First-principles data

compound  symmetry  functional  formation enthalpy [eV/atom]
O6Sb2W  P21/c  r²SCANh  -1.79
MgPRb  P4/nmm  LAK  -0.77